When In4TeS3 (space group P21) is calculated with PBEsol (remark: doubtful: it relaxed to a cell whose proportions differ from the given one's by over 8%), the electron effective mass is 0.23 electron masses. We ran PBEsol on chalcopyrite magnesium silicon phosphide (space group I4̄2d) (-3% [110] uniaxial strain) and found that its electron effective mass is 0.34 electron masses. When orthorhombic F₁₄In₂SbSc₃ (space group Imm2) (at p = 5 GPa) is calculated with PBEsol, the electron effective mass is 3.27 electron masses. We ran r2SCAN+D3(BJ) on orthorhombic thiophosphoryl trifluoride (space group Pmn2₁) (at p = 6 GPa) and found that its electron effective mass is 0.68 electron masses.